[HSE06 hybrid DFT] H interstitial at the SiO2/Si0.5Ge0.5(001) interface (Si0.5Ge0.5 strained to Si), depth of 0.6 Å in amorphous SiO2 from interface 1, 2 Si neighbor(s) in charge state +1, 1 Si neighbor(s) in charge state -1 (remark: one site in one model; a metastable level; its rebonding leaves an atom further out short of a bond; this method missed its lab check): Franck–Condon (vertical) charge transition level, 0 → -1, above the Si0.5Ge0.5 valence band edge = 0.48 eV, reorganisation energy released in charge state -1 after vertical charge transition from 0 = 0.39 eV, mass-weighted distortion ΔQ (0/-1) = 3.7 amu^½ Å